Simulation summary

Calculations on interstitial Cu in AlF3 (Cmcm) with r2SCAN with HSE06 band edges yield a no. of unpaired electrons for defect charge +2 of 1, a no. of unpaired electrons for defect charge +1 of 0.00, a no. of unpaired electrons for defect charge 0 of 1 and a no. of unpaired electrons for defect charge -1 of 0.00.
With HSE06, we obtain for a lithium substitutional on magnesium (Li_{Mg}) in alpha-magnesium sulfate (remark: further charges may be stable) a (0/-) thermodynamic transition level above the valence band edge of 0.72 eV and a (0/-) thermodynamic transition level below the conduction band edge of 7.07 eV.
Calculations on the neutral tantalum vacancy (V_{Ta}) in M-type gadolinium tantalate (C2/c, #15) (Ta-rich) with r2SCAN yield a formation enthalpy of 14.4 eV.
With r2SCAN+U, we obtain for the neutral manganese vacancy (V_{Mn}) in trigonal Mn4Ta2O9 (P-3c1, #165) (site 4d at 1/3 2/3 0.3, Mn-rich) a formation enthalpy of 3.3 eV.